| Formula | Symmetry | Case | Method | Remark | Result |
|---|---|---|---|---|---|
| ZrMgSb | I4/mmm | - | HSE12s+SOC | - | near-Fermi-level density of states (DOS, window half-width ≈ 0.2 eV) 0.459 states/eV per atom |
| VAlSrO5 | C2/c | neutral O-site vacancy (4-fold site), 32-atom supercell, referenced to the pure elements | HSE06 | doubtful: it includes the strain energy of another functional's geometry | ΔEf 4.71 eV |